{"formula": "diamond cubic Si", "sg": "Fd-3m", "case": "Zn on Si's site next to interstitial F, charge 0, spin 1/2, about Cs symmetry, nucleus: Si with 4 Si at 2.36 Å, 3.7 Å from the atom with the most spin, mean of 2 alike", "xc": "PBEsol on HSE06 geometries", "remark": "the isotropic part lacks core polarization", "²⁹Si isotropic hf coupling (Axx + Ayy + Azz)/3 [MHz]": -9.41, "²⁹Si dipolar hyperfine coupling T (A∥ = a_iso + 2T) [MHz]": -3.16}
{"formula": "beta-Si₃N₄", "sg": "P6₃/m, No. 176", "case": "Mg–H defect pair (Mg_Si–Hᵢ), charge 0, spin 1/2, about Cs symmetry, nucleus: Si with 4 N at 1.74 Å, 3.3 Å from the atom with the most spin, mean of 2 alike", "xc": "PBEsol on HSE06 geometries", "remark": "the isotropic part lacks core polarization", "²⁹Si isotropic hf coupling (Axx + Ayy + Azz)/3 [MHz]": 3.98, "²⁹Si dipolar hyperfine coupling T (A∥ = a_iso + 2T) [MHz]": -0.37}